Computed values

formula  space group  system  functional  As–O nearest-neighbour bond length for charge +1 [Å]  As off-site displacement, q = +1 [Å]  As–O nearest-neighbour bond length for charge -1 [Å]  As off-site displacement, q = -1 [Å]
ordered PbZr0.5Ti0.5O3  R3m  As replacing Zr (AsZr)  DFT-r2SCAN  1.80  0.22  1.79  0.32